Computed values

Task: estimate the DFT-r2SCAN result for fluorosilane (SiH3F) [Cmc21].
Answer: density 1.16 g/cm³, energy above the lowest-energy combination of other phases 36 meV per atom and cohesive energy 3.32 eV per atom